Computed values

| Formula | Symmetry | Method | Theoretical Eg^SOC [eV] | experiment |
|---|---|---|---|---|
| Pt6ZnGa | P4/mmm | r2SCAN meta-GGA | 0.00 | - |
| In4SnGeSe8 | R3m | HSE06 hybrid DFT | 0.00 | - |
| YSc3Au4 | R-3m | r2SCAN meta-GGA | 0.00 | - |
| AuCu2Pt3 | Fddd, #70 | r2SCAN meta-GGA | 0.00 | - |
| OsTa5Tc4 | P4/mmm, #123 | r2SCAN meta-GGA | 0.00 | - |
| AgGdSn | P63mc, #186 | r2SCAN meta-GGA | 0.00 | - |
| CeRhSn | P-62m, #189 | r2SCAN meta-GGA | 0.00 | band gap 0 eV (ZrNiAl type, a metal, no gap) |
| La5BiS4 | I4/mmm | r2SCAN+rVV10 | 0.00 | - |
| C2Hf4Ni | Cmcm, #63 | r2SCAN meta-GGA | 0.00 | - |
| AgLa2Se5Sn | Cmc21, #36 | r2SCAN+rVV10 | 0.00 | - |
| RuZnSb6 | C2/m | r2SCAN+rVV10 | 0.00 | - |
| Au4Si | I-42m, #121 | HSE06 hybrid DFT | 0.00 | - |
| BaAu4As3 | P4/mmm | r2SCAN meta-GGA | 0.00 | - |
| EuPdPt | Imma, #74 | r2SCAN meta-GGA | 0.00 | - |
| Sr3Au2As4 | C2/m | HSE06 hybrid DFT | 0.00 | - |
| C3Sn3Ti2Zr4 | C2/c, #15 | r2SCAN meta-GGA | 0.00 | - |
| NSnTh | P4/nmm, #129 | HSE06 hybrid DFT | 0.00 | - |
| Bi3In2La | Cmmm, #65 | HSE06 hybrid DFT | 0.00 | - |
| B4CaIr6Y | Pmmm, #47 | r2SCAN meta-GGA | 0.00 | - |
| BaPdScTe3 | P21/m, #11 | r2SCAN+rVV10 | 0.00 | - |
| Y5AuTe4 | I4/m | HSE06 hybrid DFT | 0.00 | - |
| ordered Hf0.5Ti0.5Ni2 | F-43m, #216 | r2SCAN meta-GGA | 0.00 | - |
| InBi | F-43m | r2SCAN+rVV10 | 0.00 | - |
| UHfTe4 | P2/m | r2SCAN+rVV10 | 0.00 | - |